Calculated properties

crystal	space group	case	method	remark	result	lab value
LiBaSi	P63/mmc	-	MACE-MPA-0 (machine-learned potential)	-	formation energy -0.20 eV atom⁻¹	-
HgMgBa2As4	I-4m2	-	PET-MAD-S 1.6 (machine-learned potential)	-	average volume per atom 27.0 A^3/atom	-
Co4Fe4N	I4/mmm	shear strain of +1.2% between the [110] and [001] directions	r2SCAN meta-GGA	-	mean density of states in a window of roughly ±0.2 eV centred on EF 0.479 states/eV per atom; spin polarization around the Fermi energy -38.87 %; largest on-site spin moment 2.845 μ_B	-
cadmium silicon diphosphide	I-42d	-2.4% [110] uniaxial strain	WC	-	calculated energy band gap 1.36 eV	unstrained CdSiP2 (chalcopyrite, I-42d): band gap 2.2 eV (298 K)
zinc(II) sulfide	P3m1	-1.6% (11-20) biaxial strain	MVS	-	calculated energy band gap 3.41 eV	unstrained ZnS (phase not stated): band gap 3.66 eV (300 K)
Bi2SbS4	Imma	-	PET-OMat-S (machine-learned potential)	-	average volume per atom 27.1 A^3/atom	-
AgPt5Se	P4/mmm	-	optB88-vdW	doubtful: it includes the strain energy of another functional's geometry	formation energy 0.08 eV atom⁻¹	-
AlGaIn2O6	Cm	+1% biaxial strain in (010), no Poisson relaxation	mBJ	-	electron band mass 0.35 mₑ	-
GaInCo2Ir2Hf2	P-4m2	-	DFT (PBEsol)	-	formation energy -0.50 eV atom⁻¹	-
Fe4Pd3Ni	I4/mmm	+1.6% biaxial strain in the (001) plane	PBEsol+DMFT	-	long-time d-shell moment in the paramagnet (maximum over sites) 2.639 μ_B; max. instantaneous d moment 2.828 μ_B	-
delafossite InAgO2	R-3m	+2.25% shear strain between [1-100] and [11-20]	r2SCAN meta-GGA	-	electron band mass 0.32 mₑ	-
Ru3SrBa2O9	R-3m	at 6 gigapascals	rVV10	-	calculated energy band gap 0.00 eV	-
NiPtFe3Cu	Pm	-	DFT (PBEsol)	-	average Cu-site bond length (13 nearest neighbors) 2.633 Å	-
CuCoRhMo	F-43m	-	r2SCAN meta-GGA	not the ground state	theoretical density 10.20 g/cm3; mean NN distance 2.570 Å; lattice constant a 5.936 Å; average Mo-site bond length (8 nearest neighbors) 2.570 Å	-
CuPtCo4	P-6	-	r2SCAN meta-GGA	-	bulk modulus B 212 GPa	-
In2NiYb	Cmcm	-	OFR2	4f levels left out	calculated energy band gap 0.00 eV	-